According to RPBE, diffusion of the interstitial F along the (211) twin boundary in C11b WSi2 (remark: not checked against measurements; some host atoms leave their sites in the lowest form) has a point-defect segregation energy from bulk WSi2 (negative if exothermic) of -3.02 eV.